Computed values

InAuPd (#107); WC; average DOS within approximately ±0.2 eV of the Fermi level 0.368 states/eV per atom; average electron speed at the Fermi level 10.18 10⁵ m/s
Ir8Ge (#139); vdW-DF-cx; average DOS within approximately ±0.2 eV of the Fermi level 1.194 states/eV per atom
C54 titanium digermanide, -1.5% uniaxial strain along [010]; PBEsol; average DOS within approximately ±0.2 eV of the Fermi level 0.359 states/eV per atom; energy difference ΔE with respect to the unstrained lattice 3.264 meV per atom; σ (uniaxial, tension positive) -4.123 GPa
V3PtB4 (Pmmm); SOGGA; average DOS within approximately ±0.2 eV of the Fermi level 0.801 states/eV per atom
Co2IrNb (#38), -1% uniaxial strain along [010]; PBEsol; average DOS within approximately ±0.2 eV of the Fermi level 0.808 states/eV per atom; energy difference ΔE with respect to the unstrained lattice 1.730 meV per atom; σ (uniaxial, tension positive) -4.171 GPa
karelianite (vanadium sesquioxide), +1% uniaxial strain along [11-20]; PBEsol; average DOS within approximately ±0.2 eV of the Fermi level 0.313 states/eV per atom; spin polarisation in the vicinity of the Fermi level 30.80 %; largest local spin magnetic moment μ_spin 1.015 μB [experiment: unstrained V2O3 (R-3c): ordered moment 1.2 μB (for V)]
MoRuCo (Amm2), -0.5% biaxial strain in the (001) plane; PBEsol; average DOS within approximately ±0.2 eV of the Fermi level 0.965 states/eV per atom; energy difference ΔE with respect to the unstrained lattice 1.109 meV per atom; average in-plane stress (tensile positive) -2.828 GPa
Ca2TiSnPN3 (Pm), -2.4% biaxial strain in the (001) plane; BLYP; average DOS within approximately ±0.2 eV of the Fermi level 0.081 states/eV per atom
bcc molybdenum, -1.5% biaxial strain in the (111) plane; TPSS; average DOS within approximately ±0.2 eV of the Fermi level 0.600 states/eV per atom; average electron speed at the Fermi level 8.079 10⁵ m/s
Zn5IrZr (#123); TM; average DOS within approximately ±0.2 eV of the Fermi level 0.372 states/eV per atom
BiY2O2 (#139), +3.6% uniaxial strain along [100]; r2SCAN; average DOS within approximately ±0.2 eV of the Fermi level 0.124 states/eV per atom; σ (uniaxial, tension positive) 3.202 GPa
Al6CuNi3 (#156), +1.5% shear strain between [1-100] and [0001]; r2SCAN; average DOS within approximately ±0.2 eV of the Fermi level 0.223 states/eV per atom; energy difference ΔE with respect to the unstrained lattice 0.927 meV per atom; shear stress τ 1.444 GPa
Al3NiTi2 (#166); LDA; average DOS within approximately ±0.2 eV of the Fermi level 1.091 states/eV per atom
Mo2WTaC4 (#156), at 3 GPa; PBEsol; average DOS within approximately ±0.2 eV of the Fermi level 0.339 states/eV per atom
Al3Ni2Ru (#123); LDA; average DOS within approximately ±0.2 eV of the Fermi level 0.373 states/eV per atom
CuAl2-type iron digermanide, +3% shear strain between [110] and [001]; r2SCAN; average DOS within approximately ±0.2 eV of the Fermi level 0.403 states/eV per atom; spin polarisation in the vicinity of the Fermi level -8.56 %; largest local spin magnetic moment μ_spin 1.957 μB [experiment: unstrained FeGe2 (I4/mcm): ordered moment 1 μB (for Fe, 4.2 K, approximate)]
Cu3AsS4 (#215), +3% uniaxial strain along [001]; HSE06; average DOS within approximately ±0.2 eV of the Fermi level 0.099 states/eV per atom
ZnSnEu3Te5 (#160), +1.5% biaxial strain in the (0001) plane; PBEsol (remark: doubtful: the average over energy may be far from the value at the Fermi level itself, and can even change the other way); average DOS within approximately ±0.2 eV of the Fermi level 1.372 states/eV per atom; spin polarisation in the vicinity of the Fermi level 93.50 %
PbHgCu2S3Se (#8); r2SCAN; average DOS within approximately ±0.2 eV of the Fermi level 0.240 states/eV per atom
Cu2MnMgN (#123); LDA (remark: not the ground state); average DOS within approximately ±0.2 eV of the Fermi level 0.459 states/eV per atom; spin polarisation in the vicinity of the Fermi level -24.50 %; largest local spin magnetic moment μ_spin 2.294 μB
corundum-type titanium(III) oxide (#167), -1.5% uniaxial strain along [1-100]; r2SCAN; average DOS within approximately ±0.2 eV of the Fermi level 0.499 states/eV per atom; energy difference ΔE with respect to the unstrained lattice 2.048 meV per atom; σ (uniaxial, tension positive) -3.601 GPa
AlPdMg2 (#123), -2.4% uniaxial strain along [100]; mBEEF; average DOS within approximately ±0.2 eV of the Fermi level 0.319 states/eV per atom; average electron speed at the Fermi level 9.591 10⁵ m/s; energy difference ΔE with respect to the unstrained lattice 0.370 meV per atom; σ (uniaxial, tension positive) -0.727 GPa
SnNiRe (#216); PBEsol; average DOS within approximately ±0.2 eV of the Fermi level 1.140 states/eV per atom; average electron speed at the Fermi level 2.385 10⁵ m/s; spin polarisation in the vicinity of the Fermi level -42.12 %; Voigt–Reuss–Hill shear modulus 52.13 GPa; E_VRH 142.3 GPa; stiffness matrix element C11 249.4 GPa
BaNiGe2 (R-3m); optB88-vdW; average DOS within approximately ±0.2 eV of the Fermi level 0.432 states/eV per atom; average electron speed at the Fermi level 5.198 10⁵ m/s
Ag5Ti (#65); HSE06; average DOS within approximately ±0.2 eV of the Fermi level 0.306 states/eV per atom; spin polarisation in the vicinity of the Fermi level -8.99 %; largest local spin magnetic moment μ_spin 1.505 μB
Pt3ReY2Si4 (#115); HSE06; average DOS within approximately ±0.2 eV of the Fermi level 0.268 states/eV per atom; Voigt–Reuss–Hill shear modulus 74.13 GPa; E_VRH 195.1 GPa; stiffness matrix element C11 287.3 GPa; stiffness matrix element C12 114.0 GPa; stiffness matrix element C13 132.2 GPa
Sn2SiGe2 (#8); mBEEF; average DOS within approximately ±0.2 eV of the Fermi level 0.019 states/eV per atom
Pt6MoNb (#123), -1% biaxial strain in the (001) plane; LDA (VWN); average DOS within approximately ±0.2 eV of the Fermi level 1.377 states/eV per atom; spin polarisation in the vicinity of the Fermi level 6.97 %; largest local spin magnetic moment μ_spin 0.549 μB
CoW5 (#65); LDA; average DOS within approximately ±0.2 eV of the Fermi level 0.917 states/eV per atom; spin polarisation in the vicinity of the Fermi level -32.80 %; largest local spin magnetic moment μ_spin 1.031 μB
Ni5Pd (P4/mmm); BLYP; average DOS within approximately ±0.2 eV of the Fermi level 1.764 states/eV per atom; spin polarisation in the vicinity of the Fermi level -81.12 %; largest local spin magnetic moment μ_spin 0.681 μB
CuW2Ta (#225); r2SCAN (remark: doubtful); average DOS within approximately ±0.2 eV of the Fermi level 0.729 states/eV per atom
AgSn2Sb (R-3m), -1% biaxial strain in the (0001) plane; LDA; average DOS within approximately ±0.2 eV of the Fermi level 0.417 states/eV per atom; average electron speed at the Fermi level 9.712 10⁵ m/s; energy difference ΔE with respect to the unstrained lattice 0.729 meV per atom; average in-plane stress (tensile positive) -0.393 GPa